First-principles data

Co2Rh3Be4 (space group I4/mmm) by r²SCAN -> bulk modulus B 207 GPa
orthorhombic CTeTi3 (space group Imma) by r2SCAN+rVV10 -> total magnetic moment per atom 0.0 Bohr magnetons per atom